First-principles data

Task: estimate the rev-vdW-DF2//r2SCAN+rVV10 result for HfI4 adsorbed on a full inhibitor layer of acetylacetone (enol) (bound by Hacac + OH* → C5H7O2* + H2O; 3.3 per nm²) on amorphous HfO2 with 6.7 OH per nm² (1.19 nm² cell) (remark: not checked against measurements; one patch of a glass that a learned potential made; the adsorbed precursor has a lower state, perhaps behind a barrier).
Answer: energy of molecular adsorption, with negative values meaning bound -0.49 eV

Q: What does RPBE//r2SCAN+rVV10 give for trimethoxy(phenyl)silane adsorbed on bare Cu(111) (1.48 nm² cell) (remark: not checked against measurements)?
A: The energy of molecular adsorption, with negative values meaning bound is 1.74 eV.